Computed values

Within AMSET (on r2SCAN's bands), chalcopyrite LiInTe2 [I-42d] (light: lamp, lifetime: 1, gap: HSE06, bands: semilocal) is found to have an electron mobility in the cell of 124.6 cm2/V·s and a hole drift mobility in the PV cell of 29.7 cm2/V·s. Within r2SCAN, Zr3N4 [R-3m] is found to have a calculated density of 6.35 g cm⁻³ and an atomization energy per atom of 6.93 eV per atom. Experiment gives Zr3N4 (phase not stated) a density of 5.9 g/cm³. Within r2SCAN, Rb3MgInSn3 [P2_1/m] (no spin) is found to have a calculated density of 3.65 g cm⁻³ and an atomization energy per atom of 2.31 eV per atom. Within r2SCAN+rVV10, Ru2IrO7 [P2_1/c] is found to have a largest atomic magnetic moment of 0.69 Bohr magnetons, a μ0M of 0.00 T, an absolute value of the spin polarization at EF of 0.00 % and a ferromagnetic stabilization energy relative to the lowest competing magnetic order of -16 meV per magnetic atom.